{"formula": "free-standing 2H-WSe2 ML with Ru at one W site and an H atom adsorbed beside it", "xc": "dielectric-dependent range-separated hybrid r2SCAN", "lowest-energy charge state for a mid-gap Fermi level [e]": 0.00, "most positive stable charge state [e]": 1, "minimum stable charge state [e]": -1}